DFT results

| compound | symmetry | functional | bulk modulus [GPa] |
|---|---|---|---|
| V5MoSi2 | P-4m2 | PET-OMat-S (machine-learned potential) | 183 |